Computed values

crystal, system, functional, remark, mixing energy relative to isostructural PtSSe and PtSTe sheets [meV per atom]
Pt3S3Te2Se, sheet, DFT (PBEsol), doubtful: it includes the strain energy of another functional's geometry, -2.749
Pt4S4TeSe3, freestanding sheet, optB88-vdW, doubtful: the cell and its end members may not have kept one structure, -1.963